Formula  Symmetry  Theory  ρλ product along the least favorable axis [×10⁻¹⁶ Ω m²]
Al3C3Cr4Nb2  C2/c, no. 15  r²SCAN  98.2